Computed values

| crystal | space group | system | functional | remark | result |
|---|---|---|---|---|---|
| BaSr5Mg2Ag4 | I4/mmm, No. 139 | - | rev-vdW-DF2 | - | D(E) averaged from about 0.4 eV below to about 0.4 eV above EF 0.753 states/eV per atom |
| K2AuCl4 | P4/mmm | - | HSEsol | doubtful: a missing or small moment may come from starting with too little spin, or none | D(E) averaged from about 0.4 eV below to about 0.4 eV above EF 0.308 states/eV per atom |
| MnIn4 | Im-3m, No. 229 | - | r2SCAN | - | D(E) averaged from about 0.4 eV below to about 0.4 eV above EF 0.419 states/eV per atom; max. Γ phonon freq. (computed cell) 249.4 cm-1; largest on-site spin moment 3.278 Bohr magnetons |
| LaY3Ni4 | Cm, No. 8 | - | N12 | - | D(E) averaged from about 0.4 eV below to about 0.4 eV above EF 0.795 states/eV per atom |
| NbWRu6Si4 | I4/mmm, No. 139 | under 2 GPa pressure | HISS | - | D(E) averaged from about 0.4 eV below to about 0.4 eV above EF 0.319 states/eV per atom |
| MnP-type PdGe | - | - | HSE06 | - | D(E) averaged from about 0.4 eV below to about 0.4 eV above EF 0.260 states/eV per atom; max. Γ phonon freq. (computed cell) 240.8 cm-1 |
| Ru3TiAl2 | P-3m1, No. 164 | - | BEEF-vdW | - | D(E) averaged from about 0.4 eV below to about 0.4 eV above EF 0.666 states/eV per atom; Voigt–Reuss–Hill shear modulus 104.5 GPa; Hill-averaged Young's modulus 267.9 GPa; max. Γ phonon freq. (computed cell) 337.4 cm-1; energy of mixing ΔE_mix (reference states: RuAl and RuTi, both in space group Pm-3m) -47.34 meV/atom; ν_VRH 0.281 |
| HfMoZrCN2 | Cmcm, No. 63 | under 16 GPa pressure | TM | - | D(E) averaged from about 0.4 eV below to about 0.4 eV above EF 0.508 states/eV per atom |
| ordered NbSe0.75S1.25 | Cm, No. 8 | - | HSE06+D3(BJ) | - | D(E) averaged from about 0.4 eV below to about 0.4 eV above EF 0.406 states/eV per atom; energy of mixing ΔE_mix (reference states: NbSe2 and NbS2, both in space group P-3m1) 1.078 meV/atom |
| sudovikovite (PtSe2) | - | - | r2SCAN+rVV10+SOC | - | D(E) averaged from about 0.4 eV below to about 0.4 eV above EF 0.182 states/eV per atom |
| Cr2Ir5Au | I4/mmm, No. 139 | - | WC | - | D(E) averaged from about 0.4 eV below to about 0.4 eV above EF 0.990 states/eV per atom; spin polarisation near the Fermi level 45.07 %; largest on-site spin moment 2.099 Bohr magnetons |
| VAu2 | Cmcm, No. 63 | - | HSEsol | - | D(E) averaged from about 0.4 eV below to about 0.4 eV above EF 0.312 states/eV per atom; largest on-site spin moment 2.425 Bohr magnetons |
| damiaoite (PtIn2) | - | - | LDA (VWN) | doubtful | D(E) averaged from about 0.4 eV below to about 0.4 eV above EF 0.367 states/eV per atom |
| YZn2Al2 | Fmmm, No. 69 | - | PBEsol | - | D(E) averaged from about 0.4 eV below to about 0.4 eV above EF 0.278 states/eV per atom; max. Γ phonon freq. (computed cell) 332.9 cm-1 |
| PtCd2 | Fm-3m | - | r2SCAN | doubtful | D(E) averaged from about 0.4 eV below to about 0.4 eV above EF 0.333 states/eV per atom |
| TaMnRu2 | P4/mmm, No. 123 | - | PBEsol+SOC | - | D(E) averaged from about 0.4 eV below to about 0.4 eV above EF 0.614 states/eV per atom; largest on-site spin moment 3.240 Bohr magnetons; largest single-atom μ_orb (magnitude) 0.035 Bohr magnetons |